Computed values

Q: What does a mean-field microkinetic model on r²SCAN+rVV10//rev-vdW-DF2 (worse than guessing on published processes) give for thermal ALD of Mo on Mo(321) from MoCp(CO)2(NO), then H2 (doses: 10 Pa for 2 s then 100 Pa for 10 s, with 5 s purges) (remark: this model missed its lab check; every site acts as a step edge in the model; the model has no sink for the precursor's carbon, so any that stays limits growth; saturation is unsure, as dense layers rebuild the surface; no growth of Mo, with solid C favoured; that may be false, as this functional puts deposition too far uphill)?
A: The net growth per cycle (GPC) of Mo at 400 °C is 0.11 atoms/nm².

Q: What does a mean-field microkinetic model on rev-vdW-DF2 (worse than guessing on published processes) give for thermal ALD of MoSi2 on Si-terminated tetragonal MoSi2(112) from MoF5, then Si3H8 (doses: 10 Pa for 2 s then 100 Pa for 10 s, with 5 s purges) (remark: this model missed its lab check; growth from the precursor alone may be false; saturation is unsure, as dense layers rebuild the surface; by-products leave only because the model's crowding weakens their binding; unlimited, CVD-like growth from an endless supply of gas)?
A: The net growth per cycle (GPC) of Mo at 300 °C is 670 atoms/nm² and the net growth per cycle (GPC) of Si at 300 °C is 1300 atoms/nm².